Calculated properties

- Cd₂Sn₂As₃P (C2): r2SCAN+rVV10 atomic volume 27.2 Å³/atom
- Hf₂RhIrAs₂ (Pm), Hf monovacancy, Wyckoff position 1a (0, 0, 0): r2SCAN with HSE06 band edges zero-phonon line (ZPL) for hole capture at q = 0 0.33 eV, reorganization energy for hole capture by the q = 0 defect 0.10 eV, peak photon energy emitted if hole capture by the 0 charge state is radiative 0.23 eV, 300 K emission peak width (FWHM) for capture of a VBM hole by the 0 charge state 0.17 eV
- BaMg₃TiN₄ (Cm), Ba monovacancy: DD-RSH-CAM (-1/-2) double acceptor level above the valence band 1.41 eV, (-1/-2) double acceptor level below the conduction band 2.39 eV
- stannite-type Cu₂FeSnSe₄(001), half a layer of Cu termination above 2 Se, from the bulk band edges: DFT-HSE06 ionization energy 5.36 eV
- MgSeO3 (Pnma), N on O's site, site 4c at 0.07 0.25 0.82: r2SCAN with HSE06 band edges no. of unpaired electrons for defect charge +1 0.00, no. of unpaired electrons for defect charge 0 1, no. of unpaired electrons for defect charge -1 0.00
- Sr₃Sc₂O₆ (I4/mmm), Sr-site Tm, Wyckoff position 2a (0, 0, 0): r2SCAN with HSE06 band edges (remark: 4f levels left out) (+1/0) donor level above the valence band 4.01 eV, (+1/0) donor level below the conduction band 0.03 eV
- H-phase Ti₂AlN, dilute solid solution of iron: DFT-r2SCAN (remark: it replaces Al) solution enthalpy at the solid solubility limit 0.70 eV, solute relaxation volume -1.4 Å³ per solute atom, magnetic moment of the solute atom 2.9 μB
- Cs₂KMoF₆(100) (Fm-3m), half a layer of Cs termination above F, from the bulk band edges: r2SCAN+U ionization energy 3.90 eV